Calculated properties

Task: estimate the r²SCAN result for Ca2AuGa (Amm2).
Answer: colour CIELAB (L*) 81, colour CIELAB (a*) -2, colour CIELAB (b*) 14 and colour CIELAB (C*) 14

Q: What does r2SCAN+rVV10 give for C14H11ErN2O11 (P-1)?
A: The distance to the next valence band is 0.03 eV.